First-principles data

* triclinic BaSr$_2$Ge$_3$O$_9$ in P$\bar{1}$, #2: r2SCAN modulus of rigidity (G) 35.0 GPa, E-modulus 89.7 GPa, Poisson coefficient 0.28, mass per unit volume 4.82 g/cm³, modulus of hydrostatic compression 68.3 GPa, universal anisotropy index A^U 0.50
* trigonal LiAgMnCl$_6$ in P$\bar{3}$1c, #163: r2SCAN+U Mn-site V$_{zz}$ -0.114 ×10²¹ V/m², asymmetry parameter η of the Mn EFG tensor 0.00, magnitude of C$_Q$(Mn) 0.909 MHz, highest zero-field quadrupole resonance frequency of the Mn nuclei 0.273 MHz, Cl-site V$_{zz}$ 19.4 ×10²¹ V/m², asymmetry parameter η of the Cl EFG tensor 0.43
* tetragonal Ti$_2$Mn in I4/mcm, #140: r2SCAN first-neighbor distance r(Ti–Mn) 2.62 Å
* monoclinic WSi$_2$O$_6$ in C2/c, #15: r2SCAN+U electron effective mass for density of states calculations 9.0 m_0, conduction-band effective DOS at 300 K 6.8e+20 cm^-3, energy separation to the next conduction band of the same spin 0.10 eV, opposite-spin CB edge relative to the overall CB minimum 0.97 eV, m$_h$* 4.5 m_0, valence band DOS mass 4.0 m_0
* CaYPd4 in F-43m: r2SCAN average volume per atom 18.7 Å^3/atom
* TiV2Mo5 in I4/mmm: r2SCAN mean Bader basin volume V$_{Bader}$ of Ti 9.7 Å³, mean Bader basin volume V$_{Bader}$ of V 11.1 Å³, mean Bader basin volume V$_{Bader}$ of Mo 17.5 Å³
* cubic Ra$_2$GdNbO$_6$ in Fm$\bar{3}$m, #225: r2SCAN average volume per atom 15.9 Å^3/atom
* orthorhombic NbVB$_3$ in Cmcm, #63: r2SCAN Bader partial charge averaged over Nb sites 1.44 e, Bader partial charge averaged over V sites 1.11 e, Bader partial charge averaged over B sites -0.85 e
* orthorhombic BaAg$_2$In$_4$ in Cmmm, #65: r2SCAN resistivity × MFP, worst axis 31.5 ×10⁻¹⁶ Ω m²
* orthorhombic Mn$_3$Pd$_4$Cu in Fmmm, #69: r2SCAN magnitude of C$_Q$(Cu) 9.16 MHz, highest zero-field quadrupole resonance frequency of the Cu nuclei 4.60 MHz
* tetragonal Y$_5$Ga$_2$B$_8$ in P4/mbm, #127: r2SCAN Bader partial charge averaged over Y sites 1.63 e, Bader partial charge averaged over Ga sites -1.53 e, Bader partial charge averaged over B sites -0.63 e
* monoclinic CuN$_4$O$_{10}$ in P2$_1$/m, #11: r2SCAN+U+rVV10 net magnetization 0.00 μB per atom
* monoclinic C$_{14}$H$_{16}$O$_3$ in P2$_1$/m, #11: r2SCAN+rVV10 shifted to the HSE06 gap index of refraction for b-polarized light (589 nm) 1.56, index of refraction at 589 nm approximately perpendicular to the bc-plane 1.82, index of refraction at 589 nm for light polarized 10° from the c-axis 2.43
* monoclinic LiCaGdSe$_3$ in C2/m, #12: r2SCAN average volume per atom 24.5 Å^3/atom
* monoclinic Ca$_8$RhZn$_2$ in C2/m, #12: r2SCAN Rh-site V$_{zz}$ 3.17 ×10²¹ V/m², asymmetry parameter η of the Rh EFG tensor 0.92, Zn-site V$_{zz}$ -2.73 ×10²¹ V/m², asymmetry parameter η of the Zn EFG tensor 0.59, magnitude of C$_Q$(Zn) 8.04 MHz, highest zero-field quadrupole resonance frequency of the Zn nuclei 2.28 MHz
* monoclinic Ba$_2$NpI$_8$ in C2/m, #12: r2SCAN+U mean Bader basin volume V$_{Bader}$ of Ba 31.0 Å³, mean Bader basin volume V$_{Bader}$ of Np 21.4 Å³, mean Bader basin volume V$_{Bader}$ of I 53.7 Å³